According to r2SCAN, W substituting for Ti at the unstable stacking fault for 1/3[-12-10] slip on (10-10) in hexagonal Ti (titanium) [P63/mmc, no. 194] (remark: this method probably overstates the magnetism) has a magnetic moment of the tungsten atom on the lattice site closest to the fault of 0.13 Bohr magnetons and a magnetic moment of W far from the fault of 0.00 Bohr magnetons.